Simulation summary

At the r2SCAN ΔSCF on r2SCAN+rVV10 geometries level, a C atom (bonded to 3 H and N; one of 10 alike) of intact adsorbed Ta(NMe2)5 on OH/H-terminated Si(100)-(2×1) (one of each per dimer, all OH on the same side of the dimer row) (adsorbate coverage of 0.85 per nm²) (remark: not checked against measurements; the surface is metastable, as it has a lower form) shows an initial-state part of the C 1s shift (relative to C bonded to 3 H and N in gaseous Ta(NMe2)5) of 0.10 eV.
According to PBEsol, diffusion of the pair of substitutional Mo and a vacancy on Ni sites in bulk MnP-type NiSi (remark: not checked against measurements) has a migration barrier Em of 2.11 eV.
At the RPBE//rev-vdW-DF2 level, the reaction Rh(MeCp)(chd)* → Rh(cyclo[CH2CHCHCHCHCH])(MeCp)* + H* on Rh(111) precovered with 7.6 CO per nm² (1.57 nm² cell, chd: 1,3-cyclohexadiene) (remark: the barrier may be too high, as the path starts above the reactants' lowest state) shows a difference in gas-referenced transition-state energy between the covered and clean surfaces (covered − clean) of -0.10 eV.
According to PBEsol ΔSCF on r2SCAN+rVV10 geometries, a Cl atom (in Cl2HHfO; bonded to Hf; accepting an H bond from O; one of 2 alike) of the adsorbed product of the step O-HfCl3* + H2O → O-HfCl2(OH)* + HCl (earlier: HfCl4 binds at O-H and loses Cl as HCl) on amorphous InGaZnO4 surface at a coverage of 6.9 OH per nm² (adsorbate coverage of 0.86 per nm²) (remark: not checked against measurements; one small patch, and a learned potential made the glass; the surface is metastable, as it has a lower form; the product may have lower forms) has a chemical shift ΔEb of the chlorine 2p3/2 binding energy relative to chlorine bonded to hafnium in HfCl4 vapour of -3.56 eV.
At the r2SCAN on r2SCAN+rVV10 geometries level, a surface O atom (bonded to 2 Ga, and to B of the adsorbate; 0.9 Å above the adsorbate-free surface's top heavy atom) beside reacted B2H6 (split into B2H5 (on O) and H (on Ga)) on clean β-Ga2O3(010) surface (adsorbate coverage of 0.73 per nm²) (remark: the surface is metastable, as it has a lower form; other products may be lower) shows a Bader effective charge of oxygen in the ground state of -1.43 e and an O Bader charge (core-hole state, incl. hole charge) of -0.86 e.
According to r2SCAN + Landauer transport, Ta substituting for Al at the Σ9 (221)[1-10] symmetric tilt grain boundary in CsCl-type NiAl (4.06 solute atoms per nm²) (remark: this method missed its lab check on pure metals' clean boundaries; a lower structure may exist; may not be converged) has an additional specific resistance due to the solute of 0.33 fΩ m², an ASR (area-specific resistance) of 1.45 fΩ m², a mean electron reflectivity of 60.5 % and a G/A (Landauer) of 0.4183 ×10¹⁵ S/m².
According to B2GP-PLYP-D3(BJ)//ωB97X-D3(BJ), the gas-phase dissociative ionization e⁻ + As(NEtMe)2(OH) → As(NEtMe)(OH) + NEtMe⁺ (rearranged) + 2 e⁻ (remark: not checked against measurements) has an Eth (thermochemical, 0 K) of 7.74 eV.
At the r2SCAN+rVV10 level, a 3-atom Mn cluster on the hydroxylated m-HfO2 (-111) surface, with terminal and bridging OH coverages of 2.3 and 2.3 nm⁻² (most stable isomer not lying flat on the surface) shows a minimum Mn-Mn interatomic distance in the cluster of 2.62 Å, a nearest-neighbour distance to surface O of 2.04 Å, a total Bader charge of the cluster of 0.71 e, a total Hirshfeld spin moment of the cluster of 4.9 Bohr magnetons and a cluster–support adhesion energy, E_adh (gas-phase cluster fixed in the adsorbed geometry as reference, positive for binding) of 2.80 eV.
At the ωB97M-V/SMD//B3LYP-D4 level, HF2⁻-induced splitting of Zr(OH)3-OZr(OH)3 (ZrO2 model cluster) at its Zr–O bond under aqueous conditions (with 1 additional explicit H₂O, etchant 1 mol/L, path beginning with the incoming ligand binding to the metal) (remark: this method missed its lab check; in ωB97M-V/SMD it lies below a neighboring minimum, so is no barrier from that side; includes the metal's uptake of water; the metal may hold too few waters; with so few waters the separated reactants lie too high, so the etchant seems too reactive; forms with a further bridge, which can be much lower, were left out) shows a Gibbs free energy of the fourth transition state (Zr-O bond cleavage) relative to the separated reactants at 25 °C of -73.8 kJ/mol.
At the HSE06 level, a Ga atom (bonded to 1 H at 1.89 Å and 3 As at 2.40 to 2.41 Å; bonded to the added H; 6.7 Å into the Al0.25Ga0.75As from the interface) at interstitial H (charge +1; 5.6 Å into the Al0.25Ga0.75As from the interface) in a stack of epitaxial Al0.25Ga0.75As on GaAs(001) with no misfit strain relaxation (remark: one small model of the interface; the alloy is an ordered stand-in) shows a ground-state IAO charge of Ga of 0.21 e.
At the r2SCAN level, the Al-O pair (Al on W's site and interstitial O) in W (Im-3m) (108-site supercell, 3.64 Å apart, sharing 1 host neighbour, O beside 4 W) shows a relaxation volume change ΔV_rel on pairing of 0.1 Å3, a maximum displacement d_max of the host atoms of 0.22 Å, a Bader charge on Al of 1.56 e, a shortest Al-W interatomic distance of 2.75 Å, an Al off-site displacement of 0.03 Å and a Bader charge on O of -1.27 e.
At the r2SCAN level, migration of arsenic in the plane of the coincidence interface between Rh(111) and the Ti-terminated (111) face of TiN (commensurate 16:13 interface supercell, rotated 13.9°, TiN strained -0.4%/-0.4%) (remark: this method missed its lab check; an idealized interface) shows a migration energy of the substitutional arsenic–rhodium vacancy complex along [-101] of 1.60 eV and a migration energy of the substitutional arsenic–rhodium vacancy complex along [1-21] of 1.60 eV.
At the r2SCAN on HSE06 geometries level, B on Mg's site next to interstitial H in MgO (Fm-3m) (charge +1, spin 1/2, about Cs symmetry) (remark: this charge is never the stable one) shows an integrated spin density summed over all B sites of 0.33 electrons, an integrated spin density summed over all H sites of 0.26 electrons, an integrated spin density summed over all Mg sites of 0.03 electrons and an integrated spin density summed over all O sites of 0.37 electrons.
According to r2SCAN ΔSCF, an O atom (neighbours Ga at 1.85 Å (which has 4 O), Ga at 1.89 Å (4 O), Ga at 1.98 Å (3 O); 3.07 Å from the defect) at an O vacancy (charge 0; the missing O was bonded to 1 Ga and 3 Zn; nearest metals Zn at 1.6 Å, Ga at 1.6 Å, Zn at 1.8 Å, Ga at 3.0 Å and Zn at 3.0 Å) in a-Ga-Zn-O (cation ratio Ga:Zn = 1:1) (remark: not checked against measurements; a learned potential made the glass) has an O 1s chemical shift in binding energy, referenced to the average of all O sites in the defect-free film of 0.35 eV.
According to r2SCAN-D4//ωB97X-D3(BJ), cleavage of the Cr(CO)3(PH3)–CO bond in gas-phase Cr(CO)4(PH3) (remark: not checked against measurements) has a BDE(0 K) of 1.94 eV.
At the rev-vdW-DF2 level, CH3 adsorbed on Al-terminated RuAl(100) precovered with 3.1 (Cp) per nm² (1.61 nm² cell) shows a net atoms-in-molecules (AIM) charge of the adsorbate of -0.77 e, a work function shift upon adsorption of 0.06 eV and an upper end of the adsorbate's harmonic vibrational spectrum of 3012 cm^-1.
At the HSE06 level, a Rh substitutional (RhGe) in germanium (Ge) (minimum-energy configuration at every charge state) shows a (+1/0) CTL above the VBM of 0.32 eV, a pressure derivative of the (+1/0) level position above the valence-band maximum of -2 meV/GPa and a pressure coefficient of the (+1/0) transition level relative to the conduction band, as depth below the CBM of 53 meV/GPa.
At the r2SCAN+rVV10 level, EtOH adsorbed on GaN(10-10), with one F on each top Ga and one H on each top N (molecular adsorption, coverage 1.01 nm⁻²) shows an E_def,surf of 0.09 eV, an adsorbate deformation energy of 0.02 eV, an interaction energy between the distorted adsorbate and distorted surface of -1.03 eV and a nonlocal dispersion contribution to the adsorption energy of -0.24 eV.
According to HSE06, the Hf–Si complex (HfSi–SiN) in beta-silicon nitride (charge 0, spin 1/2, on the N site with 3 Si at a mean 1.74 Å, about C1 symmetry, nucleus: Hf with 4 N at 2.02 to 2.83 Å, part of the defect, 2.68 Å from the atom with the most spin) (remark: the isotropic part lacks core polarization) has a Hf-177 isotropic HFCC of 2.62 MHz and a ¹⁷⁷Hf anisotropic hyperfine parameter b (A∥ = a + 2b) of 12.6 MHz.
At the HSE06 level, the B_Si–H complex near the Si(001)/Si4O5N2 interface (d_int = 7.7 Å (in Si, from interface #1)) (remark: one site in one model; not checked against measurements) shows an E_bind of H (isolated-atom reference, positive = stable against loss of the atom), same charge -1 with and without the atom of 1.01 eV, a binding energy Eb with respect to a free H atom (EF at the Si VBM, Eb > 0 if bound) of 2.36 eV, a binding energy Eb with respect to a free H atom (EF at Si mid-gap, Eb > 0 if bound) of 1.80 eV and a hydrogen binding energy referenced to the free atom for a Fermi level at the silicon conduction band edge (positive when bound) of 1.23 eV.
According to r2SCAN+rVV10, antipolar Pbca-Hf0.5Zr0.5O2 with 12.5% of the host cations replaced by scandium and 3.12% of the oxygen sites left vacant to compensate (film constrained in plane to the (001) net of the polar phase, biaxially strained by 0%, own lowest-energy orientation, alloy modeled by one Hf14Zr14Sc4O62 SQS) (remark: not checked against measurements) has an energy difference from the polar Pca2_1 film, E − E_film(Pca2_1) of -7.0 meV per formula unit.
At the r2SCAN+rVV10 level, an O atom (in C12H10Co2O6; bonded to C, and to Zr of the surface) of reacted dicobalt hexacarbonyl tert-butylacetylene (rearranged) on hydroxylated monoclinic ZrO2(-111), with 4.5 bridging OH per nm² (coverage 0.75 per nm²) (remark: other products may be lower) shows an oxygen–carbon bond length of 1.24 Å, an adsorbate–surface O–Zr bond length of 2.20 Å and a vertical distance above the highest heavy atom of the adsorbate-free surface of 0.8 Å.
At the PBE0-D3(BJ)/SMD//B3LYP-D4 level, the aqueous cleavage of the Si-Ge bond of SiH2(GeH3)-GeH3 (a cluster model of SiGe) by HF2⁻ (6 further explicit waters, etchant at 1 mol/L, associative path) (remark: this method missed its lab check; no saddle was found, so a constrained structure stands in for it) shows a ΔG_TS2 relative to the free reactants (Si-Ge breaking, T = 25 °C) of 91.0 kJ/mol and a free energy of the third transition state (Si–F bond forming, hydrogen transfer) with respect to the isolated reactants at 25 °C of 93.5 kJ/mol.
At the HSE06-D3(BJ)//r2SCAN+rVV10 with a ωB97M-V cluster correction level, the etch step (*C)3Si• + HF(g) → (*C)3SiF + H(g) (the dangling bond taking F from HF) on 4H-SiC(0001), with one H on each top Si atom (0.98 nm² cell) (remark: r2SCAN+rVV10 missed its lab check on barriers; a lower path may exist; on the hexagonally stacked one of this polytype's two terraces; semilocal DFT tends to lower or remove radicals' barriers) shows an Ea (from the adsorbed state) of 0.92 eV and an E(TS) − E(separated reactants) of 0.80 eV.